First-principles data

Formula & Symmetry & Functional & Remark & Result \\
\hline
MnCr2VO8 & Cmmm & r2SCAN+U & - & nearest-neighbour bond length d(V–O) 1.87 Å; nearest-neighbour bond length d(Mn–O) 1.88 Å; nearest-neighbour bond length d(Cr–O) 1.91 Å \\
Y4SiSbTe2 & P2/m & r2SCAN+rVV10 & - & occupation n_4d per Y atom 2.0; occupied Y 4d band centre relative to E$_F$ -3.03 eV; occupation n_3p per Si atom 3.3; occupied Si 3p band centre relative to E$_F$ -1.90 eV; occupation n_5s per Sb atom 1.5; occupied Sb 5s band centre relative to E$_F$ -9.83 eV \\
SiSeBr & P2/m & r2SCAN+SOC & - & valence-band spin splitting Δ$_v$ 0.00 meV; linear spin-splitting coefficient for holes 0.00 eV Å; SOC-induced conduction-band spin splitting 0.00 meV; spin-splitting parameter α of the conduction band 0.00 eV Å \\
Ca4MgIn5 & P4/mmm & r2SCAN meta-GGA & - & R(450 nm) 58 %; R(550 nm) 60 %; R(633 nm) 70 %; R(650 nm) 71 % \\
NiCoSe6 & P-1 & HSE06 hybrid DFT & - & theoretical bandgap energy 0.00 eV \\
PaUTi$_2$O$_8$ & P1 & r2SCAN+U & - & hole effective mass along the a axis 10 m_e \\
La$_2$Ir$_2$In & P4/mbm & r2SCAN meta-GGA & - & occupation n_5d per La atom 2.2; occupied La 5d band centre relative to E$_F$ -2.64 eV; occupation n_4f per La atom 0.2; occupied La 4f band centre relative to E$_F$ -1.67 eV; occupation n_5d per Ir atom 8.1; occupied Ir 5d band centre relative to E$_F$ -2.21 eV \\
Ba$_2$Ga(OH)$_7$ & C2/c & r2SCAN meta-GGA & - & splitting of the top two valence bands 0.00 eV \\
LiCaNiF6 & P-31c & r2SCAN+U & - & Néel temperature T$_N$ 2.2 K; mean-field transition temperature T$_{MF}$ 2.7 K; paramagnetic Curie temperature θ$_p$ 0.46 K; spin wave (SW) bandwidth W$_{SW}$ 0.60 meV; maximum spin wave speed c$_{max}$ 0.16 km/s \\
Na$_5$LiMn$_2$(CO$_3$)$_2$(PO$_4$)$_2$ & Pm & r2SCAN+U & - & formation enthalpy -2.26 eV atom⁻¹ \\
ScNiPdAu & I$\bar{4}$m2 & r2SCAN meta-GGA & metallic, and in good metals electrons carry most of the heat & Pugh ratio (K/G) 2.72; longitudinal elastic wave velocity (v$_l$) 4.57 km/s; transverse sound velocity 2.27 km/s; mean sound velocity v$_m$ 2.55 km/s; Debye temperature θ$_D$ 305 K; minimum lattice thermal conductivity 0.82 W m-1 K-1 \\
Ir$_3$Ga$_5$ & P$\bar{4}$n2 & r2SCAN meta-GGA & - & DOS at the Fermi level (SOC included) 0.06 per eV per atom \\
Hf$_3$Ni$_2$Cu$_4$ & P$\bar{6}$2m & r2SCAN meta-GGA & - & interband ε$_2$ at 3 eV 17; interband ε$_2$ at 5 eV 8.4 \\
Sr$_3$BiO$_3$Cl$_3$ & Pnma & r2SCAN meta-GGA & - & EFG tensor eigenvalue V$_{zz}$ for Bi -65.1 ×10²¹ V/m²; (V$_{xx}$ − V$_{yy}$)/V$_{zz}$ at the Bi site 0.16; absolute value of the nuclear quadrupole coupling constant of bismuth 664 MHz; highest NQR transition frequency for Bi 110 MHz \\
Mg$_8$AgIn$_2$ & P4/mmm & r2SCAN meta-GGA & - & CIELAB lightness 93; a* 0.00; CIE b* -1; chroma in the CIE L*a*b* colour space 1 \\
SrP$_5$ & Pnma & r2SCAN meta-GGA & - & CIELAB lightness 67; a* 1; CIE b* -2; chroma in the CIE L*a*b* colour space 2 \\
LaCuIn$_4$ & Cmcm & r2SCAN meta-GGA & - & rigidity modulus 27.6 GPa; tensile modulus 72.5 GPa; Poisson's ratio ν 0.31; ρ$_{calc}$ 7.71 g/cm^3; hydrostatic bulk modulus 64.1 GPa; universal anisotropy factor A$_U$ 0.50 \\
Rb$_2$U$_2$SnSe$_6$ & C2/m & HSE06 hybrid DFT & - & theoretical bandgap energy 1.85 eV \\
Sr$_2$CaI$_6$ & C2/m & r2SCAN+rVV10 & - & electron effective mass along [010] 0.53 m_e; electron effective mass along a direction 25° from the reciprocal axis c* 0.62 m_e; electron m* at 2° relative to [10$\bar{1}$] 0.84 m_e \\
LiZrPtTl & F$\bar{4}$3m & HSE06 hybrid DFT & - & theoretical bandgap energy 1.28 eV \\
Sr$_2$NiRh$_3$As$_4$ & P$\bar{4}$m2 & r2SCAN meta-GGA & - & occupation n_3d per Ni atom 9.0; occupied Ni 3d band centre relative to E$_F$ -1.73 eV; occupation n_4d per Rh atom 8.4; occupied Rh 4d band centre relative to E$_F$ -2.74 eV; occupation n_4s per As atom 1.7; occupied As 4s band centre relative to E$_F$ -11.71 eV \\
MgCr$_3$(SO$_4$)$_6$ & P1 & r2SCAN+U & - & nearest-neighbour bond length d(S–O) 1.41 Å; nearest-neighbour bond length d(Cr–O) 1.88 Å; nearest-neighbour bond length d(Mg–O) 1.92 Å \\
W$_2$CrIr$_9$ & P4/mmm & r2SCAN meta-GGA & - & occupation n_5d per W atom 4.8; occupied W 5d band centre relative to E$_F$ -4.15 eV; occupation n_3d per Cr atom 4.9; occupied Cr 3d band centre relative to E$_F$ -2.25 eV; occupation n_5d per Ir atom 7.9; occupied Ir 5d band centre relative to E$_F$ -3.86 eV \\
Na$_4$CdTeO$_6$ & C2 & r2SCAN shifted to the HSE06 gap & - & static index of refraction (electronic only) 1.76; optical permittivity ε$_{opt}$ 3.10; optical constant n at 589 nm 1.79; optical birefringence (λ → ∞) 0.035; 589 nm birefringence 0.038; Abbe value 34 \\